crystal	space group	theory	min. optical phonon freq. at Γ (imag. as negative) [1/cm]
tetragonal Li2CuAsS4	#121	MACE-MPA-0 (machine-learned potential)	94.73
trigonal InGaAs2	#156	r²SCAN	46.19